DFT results

crystal; symmetry; case; functional; result
RhSiS; P21/c; -; PBEsol; volume 15.2 Å³/atom
Co2AgCu3Al2; R3m, no. 160; -; PBEsol+DMFT; "largest lasting moment of a d shell in the paramagnet 0.615 μB; largest instantaneous moment of a d shell 1.481 μB; mass enhancement of the quasiparticles 1.792"
BaSr2CaS4; Cmmm; -1% biaxial strain in the (001) plane; TPSS; calculated band gap 2.33 eV
Cu2AlGaO4; P-6m2, no. 187; -; BEEF-vdW; formation energy -1.74 eV/atom